First-principles data

- CdAs2 [I4122], temperature: 300: derived from AMSET without the carriers' screening of phonons (r²SCAN's bands fitted to HSE06's, with spin-orbit coupling), and from the phonons' Boltzmann equation (r²SCAN+rVV10) peak figure of merit with electrons at 900 K for the lattice scaled from 300 K 1.02
- Rb₄HgGa₁₂Sb₆P₄ [I4̄3m, No. 217], temperature: 900, bands: hse06, carriers: electrons, doping: 19: derived from AMSET without the carriers' screening of phonons (r²SCAN's bands fitted to HSE06's, with spin-orbit coupling), and from the phonons' Boltzmann equation (r²SCAN) peak figure of merit with electrons at 900 K for the lattice scaled from 300 K 2.18